[PBEsol] LaYMn2Al6 (Fm-3m): electronic density of states near the Fermi level (within about 0.2 eV) = 0.379 states/eV per atom, Hill-averaged shear modulus GH = 52.01 GPa, modulus of elasticity (Hill average) = 131.5 GPa, elastic constant C11 = 245.6 GPa, elastic constant C12 = 16.49 GPa, elastic constant C44 = 28.70 GPa
[PBEsol] GeSiC (I-4m2): electronic density of states near the Fermi level (within about 0.2 eV) = 0.218 states/eV per atom
[rSCAN] SrAuGa6 (P4/mmm): electronic density of states near the Fermi level (within about 0.2 eV) = 0.262 states/eV per atom
[SCAN] BaBi2Se6 (#162) (remark: doubtful): electronic density of states near the Fermi level (within about 0.2 eV) = 0.341 states/eV per atom
[PBEsol] RuCo2NiGe2 (#156): electronic density of states near the Fermi level (within about 0.2 eV) = 0.771 states/eV per atom, spin polarization near the Fermi level = -20.40 %, maximum atom-resolved spin moment = 0.463 μB, magnetocrystalline anisotropy energy (MAE, easy axis positive) = -0.005 meV atom⁻¹, magnetocrystalline anisotropy energy density (positive for an easy axis) = -0.072 MJ/m³, atomic orbital magnetic moment (most magnetic element) = 0.008 μB
[PBEsol+D3(BJ)] AgCu8 (#162) (remark: doubtful): electronic density of states near the Fermi level (within about 0.2 eV) = 0.256 states/eV per atom
[SCAN+rVV10] CuFePb (#129), fixed CuFeSb cell: electronic density of states near the Fermi level (within about 0.2 eV) = 0.614 states/eV per atom, spin polarization near the Fermi level = -45.34 %, maximum atom-resolved spin moment = 2.800 μB
[r2SCAN] HfZrCo4 (F-43m): electronic density of states near the Fermi level (within about 0.2 eV) = 1.261 states/eV per atom
[AM05] ZrNb2Mn (P4/mmm), +1.5% uniaxial strain along [110]: electronic density of states near the Fermi level (within about 0.2 eV) = 0.980 states/eV per atom, Fermi velocity averaged over the Fermi surface = 3.419 10⁵ m/s
[SCAN] ZrPdSi (#186): electronic density of states near the Fermi level (within about 0.2 eV) = 0.248 states/eV per atom
[r2SCAN] ε-TiO, +1.5% biaxial (0001) strain at constant perpendicular cell length: electronic density of states near the Fermi level (within about 0.2 eV) = 0.119 states/eV per atom, average in-plane stress (σxx + σyy)/2 (tensile > 0) = 7.779 GPa
[optB88-vdW] Sc3HfN4 (#65), uniaxially strained by -3% along [001]: electronic density of states near the Fermi level (within about 0.2 eV) = 0.144 states/eV per atom
[PBEsol] TaNiGa2 (#123): electronic density of states near the Fermi level (within about 0.2 eV) = 0.513 states/eV per atom, Hill-averaged shear modulus GH = 81.07 GPa, modulus of elasticity (Hill average) = 211.1 GPa, elastic constant C11 = 259.6 GPa, elastic constant C12 = 140.3 GPa, elastic constant C13 = 131.7 GPa
[mBEEF] FeMnSe3 (#11): electronic density of states near the Fermi level (within about 0.2 eV) = 0.305 states/eV per atom, spin polarization near the Fermi level = 80.97 %, maximum atom-resolved spin moment = 3.574 μB
[LDA] NbCo3 (I4/mmm): electronic density of states near the Fermi level (within about 0.2 eV) = 1.179 states/eV per atom, Fermi velocity averaged over the Fermi surface = 2.325 10⁵ m/s, spin polarization near the Fermi level = -8.88 %, maximum atom-resolved spin moment = 0.714 μB
[LDA] Ir2CuAl (#123): electronic density of states near the Fermi level (within about 0.2 eV) = 0.920 states/eV per atom, Fermi velocity averaged over the Fermi surface = 3.114 10⁵ m/s